First-principles data

According to r2SCAN with HSE06 band edges, a H-site vacancy (V_H) in Cs4H10Mg3 (Cmce, No. 64) (Wyckoff site 8f, x = 0, y = 0.26, z = 0.35, chemical potentials fixed by the decomposition phases) has a formation energy for EF in the middle of the band gap of 0.00 eV.